DFT results

| Formula | Case | Theory | Remark | Result |
|---|---|---|---|---|
| amorphous-phase InGaZnO4 | O atom (bonded to 2 Ga and 1 Zn; 2.72 Å from the defect) at an O vacancy (charge 0; the missing O was bonded to 1 In, 2 Ga and 1 Zn; nearest metals Ga at 1.5 Å, Ga at 1.7 Å, Zn at 2.2 Å, In at 2.4 Å and Ga at 3.5 Å) | LAK on r2SCAN geometries | such values missed their lab check; a learned potential made the glass | ¹⁷O quadrupole coupling constant (C_Q) 5.57 MHz |
| amorphous 1:3:2 indium-gallium-zinc oxide | O atom (bonded to 3 Ga; 3.39 Å from the defect) at interstitial H (charge -1; as a hydroxyl; nearest metals Zn at 2.2 Å, Ga at 2.5 Å, Ga at 2.7 Å, In at 2.8 Å and Ga at 3.0 Å) | r2SCAN | such values missed their lab check; a learned potential made the glass; it may ionize in a larger cell; metals trap two of the electrons, and in HSE06 such forms are almost never as stable as charge +1; includes a lasting rearrangement of the glass | ¹⁷O quadrupole coupling constant (C_Q) 5.98 MHz; electric-field-gradient (EFG) asymmetry η 0.11 |